First-principles data

The etch step *RuOCl2 + *Cl → RuOCl3(g) (the Ru is an adatom, and takes Cl from the terrace) on Cl-covered Ru(0001) (6.0 Cl atoms per nm² on the terrace) (1.01 nm² supercell) was studied in r²SCAN+rVV10 (remark: a structure isn't fully relaxed), where its Ru-Cl distance at the transition state (a bond that the reaction forms) equals 2.75 Å, its Ru-Cl distance at the transition state (a bond that the reaction breaks, shorter of two) equals 2.34 Å, its Ru-Cl distance at the transition state (a bond that the reaction breaks, longer of two) equals 3.00 Å and its lower bound on the transition state's imaginary frequency equals 75 cm-1.